Calculations on the 197Au nuclear gamma resonance (NGR) spectrum of PtAuSn2 intermetallic (space group Pmmn) with r2SCAN meta-GGA yield a ΔE_Q(Au) of 3.37 mm/s, a V_zz at the Au nucleus of 31.2 ×10²¹ V/m² and an electric field gradient asymmetry η at the gold nucleus of 0.33.

Calculations on Cr3FeP4 (chromium iron phosphide) (space group Pm) with r2SCAN with spin–orbit coupling yield an iron orbital moment m_orb for the [0.54 0 1] spin direction of -0.001 Bohr magnetons.

Calculations on antisite Ca on the W sublattice in tetragonal CaWO4 (at the defect's most favorable μ limit) with r2SCAN with HSE06 band edges (remark: further charges may be stable) yield a defect formation energy at the valence band maximum (q = +2) of 2.35 eV, a defect formation energy at the valence band maximum (q = +1) of 3.46 eV, a defect formation energy at the valence band maximum (q = 0) of 5.17 eV, a defect formation energy at the valence band maximum (q = -1) of 7.22 eV, a defect formation energy at the valence band maximum (q = -2) of 9.78 eV and a defect formation energy at the valence band maximum (q = -3) of 12.57 eV.

With r2SCAN+rVV10, we obtain for YOF(0001) with a Pb(111) overlayer a metal–substrate distance of 3.00 Å.

With r2SCAN with spin–orbit coupling, we obtain for NbFeIrPt intermetallic (space group I-4m2) a local orbital moment on Ir for spin quantisation along the a axis of 0.036 Bohr magnetons and a local orbital moment on Pt for spin quantisation along the a axis of 0.016 Bohr magnetons.

With r2SCAN+rVV10, we obtain for AlIrBr6 (aluminum iridium bromide) (space group C2) an Al RMS displacement per axis at 298 K of 0.107 Å, an Ir RMS displacement per axis at 298 K of 0.092 Å and a Br RMS displacement per axis at 298 K of 0.115 Å.

With r2SCAN+U, we obtain for Ni3Se4O10Cl2 (space group C2/m) (for T = 300 K) a lattice thermal conductivity along the a axis within a single 100 nm grain of 1.1 W/(m K).

With HSE06 with spin–orbit coupling, we obtain for hole carriers in Ba2LuBiO6 (barium lutetium bismuth oxide) (space group R-3) a thermopower at 600 K for a doping level of 1e+18 cm⁻³ of 798 μV K⁻¹, a thermopower at 600 K for a doping level of 1e+19 cm⁻³ of 600 μV K⁻¹, a thermopower at 600 K for a doping level of 1e+20 cm⁻³ of 402 μV K⁻¹ and a thermopower at 600 K for a doping level of 1e+21 cm⁻³ of 211 μV K⁻¹.